Computed values

Calculations on an O<sub>S</sub> center (site 2 of 2) in GaY<sub>4</sub>AsS<sub>2</sub> (#10) (site fraction 1/8) with LDA yield a D(E) averaged from about 0.4 eV below to about 0.4 eV above E<sub>F</sub> of 0.358 states/eV per atom.
Calculations on a neutral Vac<sub>Pd</sub> center (site 2 of 5) in V-Pd-Al compound VPd<sub>14</sub>Al (#123) (supercell of 32 atoms) with MS-PBEl yield a D(E) averaged from about 0.4 eV below to about 0.4 eV above E<sub>F</sub> of 1.123 states/eV per atom, a spin polarisation near the Fermi level of 14.38 %, a net spin magnetic moment per cell of 0.937 μB and a largest on-site spin moment of 1.426 μB.
With HSE, we obtain for a Cu<sub>Fe</sub> center (next to 4 Fe and 8 Pt) in Fe-Co-Pt-Ni compound Fe<sub>6</sub>CoPt<sub>2</sub>Ni (#99) (16.7% Cu doping) a D(E) averaged from about 0.4 eV below to about 0.4 eV above E<sub>F</sub> of 0.317 states/eV per atom, a spin polarisation near the Fermi level of -32.38 %, a net spin magnetic moment per cell of 18.69 μB and a largest on-site spin moment of 3.562 μB.
Calculations on the Zr-Al compound Zr<sub>2</sub>Al<sub>3</sub> (#43) with GGA-PBEsol yield a D(E) averaged from about 0.4 eV below to about 0.4 eV above E<sub>F</sub> of 0.590 states/eV per atom.
With HSE, we obtain for an I<sub>Se</sub> center in cesium cobalt selenide CsCo<sub>2</sub>Se<sub>2</sub> (#139) (site fraction 1/10) a D(E) averaged from about 0.4 eV below to about 0.4 eV above E<sub>F</sub> of 0.170 states/eV per atom, a spin polarisation near the Fermi level of -55.88 %, a net spin magnetic moment per cell of 24 μB and a largest on-site spin moment of 2.254 μB.
With HSE, we obtain for the lanthanum ruthenium telluride La<sub>3</sub>RuTe (#12) a D(E) averaged from about 0.4 eV below to about 0.4 eV above E<sub>F</sub> of 0.565 states/eV per atom.
With r²SCAN, we obtain for a Bi<sub>Sn</sub> center in Hf-Rh-Sn compound HfRh<sub>6</sub>Sn (#123) (site fraction 1/4) a D(E) averaged from about 0.4 eV below to about 0.4 eV above E<sub>F</sub> of 0.787 states/eV per atom.
Calculations on the Zr-Ta-Ir compound Zr<sub>3</sub>Ta<sub>3</sub>Ir<sub>2</sub> (#155) with LDA yield a D(E) averaged from about 0.4 eV below to about 0.4 eV above E<sub>F</sub> of 0.835 states/eV per atom.
With HSE, we obtain for Ag substituting for Mg in MgYRh (Pnma) (1 in 8) a D(E) averaged from about 0.4 eV below to about 0.4 eV above E<sub>F</sub> of 0.408 states/eV per atom.
With GGA-PBEsol, we obtain for an In<sub>Sn</sub> center in U-Fe-Sn compound U<sub>2</sub>Fe<sub>2</sub>Sn (#127) (25% In doping) (remark: doubtful: the average over energy may be far from the value at the Fermi level itself, and can even change the other way) a D(E) averaged from about 0.4 eV below to about 0.4 eV above E<sub>F</sub> of 1.358 states/eV per atom.
Calculations on a neutral V<sub>Hf</sub> center (site 3 of 3) in hafnium tantalum niobium carbide Hf<sub>3</sub>Ta<sub>4</sub>NbC<sub>8</sub> (#8) (supercell of 48 atoms) with HISS yield a D(E) averaged from about 0.4 eV below to about 0.4 eV above E<sub>F</sub> of 0.188 states/eV per atom.
Calculations on Mn substituting for Fe (next to 6 Al and 2 Ga) in Fe4GaAl3 (Pmmm) (1 in 16) with GGA-PBEsol yield a D(E) averaged from about 0.4 eV below to about 0.4 eV above E<sub>F</sub> of 1.071 states/eV per atom, a spin polarisation near the Fermi level of -54.54 %, a net spin magnetic moment per cell of 11.91 μB and a largest on-site spin moment of 2.344 μB.
Calculations on a neutral Ta-on-Nb antisite in TaNbMo6 (P4/mmm) (32-atom cell) with rev-vdW-DF2 yield a D(E) averaged from about 0.4 eV below to about 0.4 eV above E<sub>F</sub> of 0.531 states/eV per atom.
With r²SCAN, we obtain for a neutral V<sub>Hf</sub> center (site 1 of 4) in NbHf<sub>4</sub>CN<sub>4</sub> (#160) (supercell of 30 atoms) a D(E) averaged from about 0.4 eV below to about 0.4 eV above E<sub>F</sub> of 0.234 states/eV per atom.
With v2-sregTM, we obtain for a neutral Nb<sub>Co</sub> center in Nb-Co-Ni compound NbCo<sub>4</sub>Ni (#216) (supercell of 24 atoms) a D(E) averaged from about 0.4 eV below to about 0.4 eV above E<sub>F</sub> of 1.194 states/eV per atom, a spin polarisation near the Fermi level of -47.32 %, a net spin magnetic moment per cell of 16.33 μB and a largest on-site spin moment of 1.415 μB.
With MS1, we obtain for gersdorffite-Pca21 (NiAsS) a D(E) averaged from about 0.4 eV below to about 0.4 eV above E<sub>F</sub> of 0.533 states/eV per atom.
Calculations on a Ge<sub>Si</sub> center in calcium nickel silicide CaNi<sub>3</sub>Si<sub>2</sub> (#191) (site fraction 1/12) with AM05 yield a D(E) averaged from about 0.4 eV below to about 0.4 eV above E<sub>F</sub> of 0.561 states/eV per atom.
With optB88-vdW, we obtain for a Pb<sub>Ge</sub> center in titanium iridium germanide TiIrGe (#190) (site fraction 1/12) (remark: doubtful: the average over energy may be far from the value at the Fermi level itself, and can even change the other way) a D(E) averaged from about 0.4 eV below to about 0.4 eV above E<sub>F</sub> of 0.452 states/eV per atom.
Calculations on NbTa<sub>2</sub>CN<sub>2</sub> (#156) with r2SCAN+SOC yield a D(E) averaged from about 0.4 eV below to about 0.4 eV above E<sub>F</sub> of 0.404 states/eV per atom.
With WC, we obtain for a neutral V<sub>Si</sub> center (site 2 of 2) in MoTa<sub>2</sub>Si<sub>2</sub>C<sub>5</sub> (#156) (supercell of 40 atoms) a D(E) averaged from about 0.4 eV below to about 0.4 eV above E<sub>F</sub> of 0.423 states/eV per atom.
With GGA-PBEsol, we obtain for a neutral V<sub>Nb</sub> center in niobium aluminum boride Nb<sub>4</sub>AlB (#124) (supercell of 24 atoms) a D(E) averaged from about 0.4 eV below to about 0.4 eV above E<sub>F</sub> of 0.670 states/eV per atom.
Calculations on a Ga<sub>Ge</sub> center in Rh<sub>6</sub>HfGe<sub>3</sub>P (#187) (site fraction 1/9) with r²SCAN yield a D(E) averaged from about 0.4 eV below to about 0.4 eV above E<sub>F</sub> of 0.435 states/eV per atom.
Calculations on a neutral Mg<sub>Si</sub> center (5-fold site) in strontium magnesium palladium silicide Sr<sub>2</sub>MgPd<sub>4</sub>Si<sub>3</sub> (#115) (supercell of 40 atoms) with r²SCAN yield a D(E) averaged from about 0.4 eV below to about 0.4 eV above E<sub>F</sub> of 0.466 states/eV per atom.
Calculations on a neutral Ti vacancy (next to 8 Al and 4 Ti) in Ti3Nb3Al10 (Cmmm) (32-atom cell) with GGA-PBEsol yield a D(E) averaged from about 0.4 eV below to about 0.4 eV above E<sub>F</sub> of 0.567 states/eV per atom.
Calculations on a neutral V<sub>Ba</sub> center (next to 8 Ba) in Ba-Ca compound Ba<sub>5</sub>Ca (#123) (supercell of 24 atoms) with HISS yield a D(E) averaged from about 0.4 eV below to about 0.4 eV above E<sub>F</sub> of 1.299 states/eV per atom.
Calculations on a neutral V<sub>Si</sub> center (site 7 of 8) in SnSi<sub>8</sub>C (#8) (supercell of 30 atoms) with GFN1-xTB (tight binding) yield a D(E) averaged from about 0.4 eV below to about 0.4 eV above E<sub>F</sub> of 0.385 states/eV per atom.
With vdW-DF-cx, we obtain for the Ti-Ta-Co-Al compound TiTaCo<sub>2</sub>Al<sub>4</sub> (#99) a D(E) averaged from about 0.4 eV below to about 0.4 eV above E<sub>F</sub> of 0.695 states/eV per atom.
With r²SCAN, we obtain for an As<sub>Si</sub> center in Sc<sub>2</sub>SiTe (#166) (site fraction 1/7) a D(E) averaged from about 0.4 eV below to about 0.4 eV above E<sub>F</sub> of 0.199 states/eV per atom.
With BEEF-vdW, we obtain for a Pt<sub>Si</sub> center in full-Heusler FeCo<sub>2</sub>Si (site fraction 1/8) a D(E) averaged from about 0.4 eV below to about 0.4 eV above E<sub>F</sub> of 0.795 states/eV per atom, a spin polarisation near the Fermi level of -50.67 %, a net spin magnetic moment per cell of 43.28 μB and a largest on-site spin moment of 2.852 μB.
With r²SCAN, we obtain for the Ca-Zn-Ga-Al compound CaZn<sub>2</sub>GaAl (#119) a D(E) averaged from about 0.4 eV below to about 0.4 eV above E<sub>F</sub> of 0.325 states/eV per atom.
With HSE, we obtain for an As<sub>Al</sub> center in tau-AlMn (#123) (site fraction 1/16) a D(E) averaged from about 0.4 eV below to about 0.4 eV above E<sub>F</sub> of 0.404 states/eV per atom, a spin polarisation near the Fermi level of -46.19 % and a largest on-site spin moment of 3.640 μB.
Calculations on the Mg-Ga-Sn compound Mg<sub>6</sub>GaSn (#123) with LDA yield a D(E) averaged from about 0.4 eV below to about 0.4 eV above E<sub>F</sub> of 0.346 states/eV per atom.